First-principles data

Compound & System & Theory & Remark & Result \\
\hline
O vacancy with one H inside, in amorphous InTiO (cation ratio In:Ti = 5:1) & mean across sites & HSE06 (relaxed in HSE06) & a learned potential made the glass; not checked against measurements; leaves out levels buried in the valence band, so may be too shallow; some of its traps are shallow in r2SCAN, and may ionise in a larger cell & occupied Kohn–Sham defect level relative to the CBM, q = -1 -1.10 eV \\
missing oxygen atom in amorphous Ga-Sn oxide with an Ga-to-Sn atomic ratio of 1:1 & mean across sites & r²SCAN & a learned potential made the glass; probably too shallow; leaves out levels buried in the valence band, so may be too shallow; some of its traps are shallow in r2SCAN, and may ionise in a larger cell & occupied Kohn–Sham defect level relative to the CBM, q = 0 -1.06 eV \\
an O vacancy in amorphous In-Sn oxide (In:Sn = 9:1) & mean over 6 sites with 4 In around the O site & HSE & a learned potential made the glass; probably too shallow; leaves out levels buried in the valence band; some of its traps are shallow in r2SCAN, and may ionise in a larger cell & occupied Kohn–Sham defect level relative to the CBM, q = 0 -0.46 eV \\